Simulation summary

Compound, Space group, Method, Largest squared coupling factor of the longitudinal thickness mode [%], Maximum longitudinal piezoelectric strain coefficient [pC/N], Highest longitudinal piezoelectric stress constant [C/m²], "Maximum effective transverse piezoelectric coefficient e31,f [C/m²]", Maximum longitudinal piezoelectric voltage coefficient [mV m/N], "Maximum piezoelectric energy-harvesting FOM (e31,f)²/(ε_0ε_r) [GPa]"
BaZn3S4, I-42m, r²SCAN, 1.0, 6.3, 0.32, 0.33, 57.1, 0.9
Ga3AlN4, Cm, r²SCAN, 2.1, 2.9, 0.88, 0.68, 31.0, 5.0